First-principles data

The (010) surface of TiSi in Cmmm (6.3 Å film) was studied in DFT (PBE), where its surface energy γ equals 1.11 J/m².

The (110) surface of thortveitite-type In2Ge2O7 in C2/m, #12 (5.2 Å slab) was studied in DFT-LDA (remark: doubtful: it includes the strain energy of another functional's geometry), where its surface energy γ equals 1.25 J/m².